Computed values

r²SCAN on r²SCAN+rVV10 geometries predicts that Tc-doped 2H-WSe2 (P63/mmc) with 4.17% of W sites substituted (6.7×10²⁰ cm⁻³) (bulk layered host, neutral dopants in periodic supercell geometry, lattice held at undoped r2SCAN+rVV10 values, site sym. mm2, w/o SOC) (remark: not checked against measurements; another form is close in energy, and other methods may prefer it) has a calculated mean energy of the majority-spin Tc d level in the gap (above the valence band edge) of 0.75 eV, a calculated bottom of the majority-spin Tc d level in the gap (above the valence band edge) of 0.62 eV, a calculated top of the majority-spin Tc d level in the gap (above the valence band edge) of 0.82 eV, a filling of the majority-spin Tc d level in the gap of 100 % and a share on Tc of the majority-spin Tc d level in the gap of 30 %. transition-state theory on rev-vdW-DF2//r²SCAN+rVV10 predicts that the etch step (*CH2)SiF3 + HF(g) → *CH3 + SiF4(g) (HF breaking the last Si-C back bond) on α-cristobalite SiO2(101) with 4.9 single silanols per nm² (1.63 nm² cell) (remark: r2SCAN+rVV10 missed its lab check on barriers) has a log10 of the rate of crossing the barrier in s⁻¹ (from the gas at 1 Torr, per free site, 25 °C) of -18.6, a log10 of the rate of crossing the barrier in s⁻¹ (from the gas at 1 Torr, per free site, 250 °C) of -9.7, a log10 of the rate of crossing the barrier in s⁻¹ (from the gas at 1 Torr, per free site, 600 °C) of -4.9, a log10 of the rate constant of crossing the barrier in s⁻¹ (from the adsorbed state, 25 °C) of -17.6, a log10 of the rate constant of crossing the barrier in s⁻¹ (from the adsorbed state, 250 °C) of -5.0 and a log10 of the rate constant of crossing the barrier in s⁻¹ (from the adsorbed state, 600 °C) of 1.8.